Task: estimate the r2SCAN result for InP3 (space group R-3m).
Answer: ε″ (interband, 0.5 eV) 1.6, ε″ (interband, 0.75 eV) 0.54, ε″ (interband, 1 eV) 1.0, ε″ (interband, 1.25 eV) 4.1, ε″ (interband, 1.5 eV) 4.5 and ε″ (interband, 2 eV) 19

Q: What does r2SCAN give for Ba2MgNiIn6 (space group R-3m)?
A: The ε″ (interband, 0.5 eV) is 47, the ε″ (interband, 0.75 eV) is 34, the ε″ (interband, 1 eV) is 43, the ε″ (interband, 1.25 eV) is 39, the ε″ (interband, 1.5 eV) is 36 and the ε″ (interband, 2 eV) is 22.